Simulation summary

[PET-OMat-S (machine-learned potential)] antifluorite dipotassium sulfide: modulus of rigidity (Hill average) = 8.63 GPa, Young's modulus (Voigt–Reuss–Hill average) = 22.57 GPa, elastic constant C11 = 33.88 GPa, elastic constant C12 = 12.46 GPa, elastic constant C44 = 7.46 GPa
[PET-OMat-S (machine-learned potential)] Pd4SiGe3 (Pm): modulus of rigidity (Hill average) = 44.07 GPa, Young's modulus (Voigt–Reuss–Hill average) = 118.5 GPa, νH = 0.344, isotropic aggregate VP = 4.646 km/s, polycrystalline transverse sound velocity = 2.266 km/s, Debye temperature derived from elastic moduli = 299.2 K
[GGA-PBE] CsInMoWO8 (P3m1): modulus of rigidity (Hill average) = 13.55 GPa, Young's modulus (Voigt–Reuss–Hill average) = 33.73 GPa, elastic constant C11 = 68.00 GPa, elastic constant C12 = 31.49 GPa, elastic constant C13 = 9.65 GPa
[GFN1-xTB (tight binding)] InGaAlP3 (Imm2): modulus of rigidity (Hill average) = 33.39 GPa, Young's modulus (Voigt–Reuss–Hill average) = 86.73 GPa, E − E(P3m1, form 1) = -29.46 meV per atom
[Stillinger-Weber (force field)] HgZn3Se2Te2 (Pmm2): modulus of rigidity (Hill average) = 25.24 GPa, Young's modulus (Voigt–Reuss–Hill average) = 66.93 GPa, νH = 0.326, isotropic aggregate VP = 3.946 km/s, polycrystalline transverse sound velocity = 2.005 km/s, Debye temperature derived from elastic moduli = 223.6 K
[MACE-MPA-0 (machine-learned potential)] SnSi3C2Ge2 (Cm): modulus of rigidity (Hill average) = 33.68 GPa, Young's modulus (Voigt–Reuss–Hill average) = 90.10 GPa, νH = 0.338, isotropic aggregate VP = 5.366 km/s, polycrystalline transverse sound velocity = 2.656 km/s, Debye temperature derived from elastic moduli = 350.9 K
[SevenNet-l3i5 (machine-learned potential)] Ca2SnTeO6 (C2/m): modulus of rigidity (Hill average) = 54.32 GPa, Young's modulus (Voigt–Reuss–Hill average) = 143.6 GPa, νH = 0.321, isotropic aggregate VP = 6.355 km/s, polycrystalline transverse sound velocity = 3.260 km/s, Debye temperature derived from elastic moduli = 454.1 K
[PET-MAD-S 1.6 (machine-learned potential)] InGaAlAs3 (P3m1), on the lattice of InGaAlSb3: modulus of rigidity (Hill average) = 26.58 GPa, Young's modulus (Voigt–Reuss–Hill average) = 55.59 GPa, elastic constant C11 = 56.63 GPa, elastic constant C12 = 3.63 GPa, elastic constant C13 = 0.26 GPa, elastic constant C33 = 62.05 GPa
[PET-OMat-S (machine-learned potential)] Ta2Ga3 (P4/m): modulus of rigidity (Hill average) = 60.22 GPa, Young's modulus (Voigt–Reuss–Hill average) = 157.4 GPa, elastic constant C11 = 216.2 GPa, elastic constant C12 = 96.95 GPa, elastic constant C13 = 94.03 GPa, elastic constant C33 = 220.2 GPa
[SevenNet-l3i5 (machine-learned potential)] SnSi5Ge6 (C2): modulus of rigidity (Hill average) = 33.69 GPa, Young's modulus (Voigt–Reuss–Hill average) = 87.34 GPa, νH = 0.296, Vickers hardness predicted by an empirical model = 5.088 GPa, isotropic aggregate VP = 5.267 km/s, polycrystalline transverse sound velocity = 2.835 km/s
[SevenNet-l3i5 (machine-learned potential)] Rb6InAlO6 (Cm): modulus of rigidity (Hill average) = 8.79 GPa, Young's modulus (Voigt–Reuss–Hill average) = 24.17 GPa
[SevenNet-l3i5+D3(BJ) (machine-learned potential)] Y6ScInN8 (C2/m): modulus of rigidity (Hill average) = 101.8 GPa, Young's modulus (Voigt–Reuss–Hill average) = 254.3 GPa